Computed values

Ga1 In1 O3 (R3m) | HSE06 hybrid DFT | calculated smallest direct band-gap energy Eg,dir 3.34 eV | mass density 6.73 g/cm^3 | decomposition energy ΔEd (compound minus competing phases) 14 meV per atom [observed: Ga1 In1 O3 (β-Ga2O3 type, C2/m): band gap = 3.3 eV (approximate)]
Li1 Rh1 Ru1 Zr1 (F-43m) | r2SCAN+rVV10 | calculated VBM–CBM gap 0.0 eV
Ti1 Zn2 (Fd-3m) | r2SCAN meta-GGA | maximum local moment m_max 1.05 μ_B | net magnetization 0.35 T | abs(P(EF)) 17 % | magnetic energy difference ΔE = E_other − EFM (lowest-energy other order) 51 meV per magnetic atom
MgRhH (P4/mmm) | r2SCAN meta-GGA | V/N 11 Å^3/atom
vacancy-ordered double perovskite cesium hexabromopalladate | a calculation of effective masses (r2SCAN on HSE06+D3's structure, without spin-orbit coupling) | effective hole mass mh* along the direction of smallest mass 1.64 m₀ | mh* along the heaviest direction 1.64 m₀ | VB1–VB2 splitting at the VBM 0.00 eV | minimum energy separation to the next conduction band for states near the CBM 0.85 eV | smallest energy separation to the next band among states near the valence band maximum 0.00 eV | highest conduction- or valence-band effective mass m* in any direction with the r2SCAN functional 1.64 m₀
inverse perovskite Sr3PbN | r2SCAN meta-GGA | width of the transparency window above the lowest plasmon 0.00 eV | spectral width of the hyperbolic region 0.00 eV | C* (CIE L*C*h) 16 | L* 51 | a* value -6 | b* color value (+ yellow, − blue) -15
MgBe13 (Fm-3c) | r2SCAN meta-GGA | V/N 9 Å^3/atom
Ge3SeS2 (Pnma) | DD-r2SCANH with spin-orbit coupling | calculated VBM–CBM gap 1.7 eV